Simulation summary

Ge3SeTe2 [P3m1] by hybrid DFT (HSE06) => theoretical smallest direct gap 0.986 eV